Task: estimate the r²SCAN + spin-orbit coupling result for trigonal GaSiTe3 (P-31m, #162) (remark: The undoped crystal's own electrons and holes change the coefficient by 10 μV/K or more up to 10¹⁸ per cm³ at 300 K, up to 10¹⁹ at 600 K and up to 10²⁰ at 900 K, and the second set's often at heavier doping and lower temperature too. Those values, of which some even have their sign reversed, hang on the gap, and on giving electrons and holes the same relaxation time. r2SCAN usually makes a gap too narrow. HSE06 gives these bands a gap of 0.42 eV).
Answer: carrier concentration n = p in the undoped material at 300 K 5.2e+17 cm⁻³, carrier concentration n = p in the undoped material at 600 K 9e+18 cm⁻³ and carrier concentration n = p in the undoped material at 900 K 3.8e+19 cm⁻³

Q: What does r²SCAN + spin-orbit coupling give for orthorhombic AgBa2Si3 (Fddd, #70) (remark: The undoped crystal's own electrons and holes change the coefficient by 10 μV/K or more up to 10¹⁹ per cm³ at 300 K, up to 10²⁰ at 600 K and up to 10²¹ at 900 K, and the second set's often at heavier doping and lower temperature too. Those values, of which some even have their sign reversed, hang on the gap, and on giving electrons and holes the same relaxation time. r2SCAN usually makes a gap too narrow. HSE06 gives these bands a gap of 0.17 eV)?
A: The carrier concentration n = p in the undoped material at 300 K is 9.5e+18 cm⁻³, the carrier concentration n = p in the undoped material at 600 K is 7.3e+19 cm⁻³ and the carrier concentration n = p in the undoped material at 900 K is 1.9e+20 cm⁻³.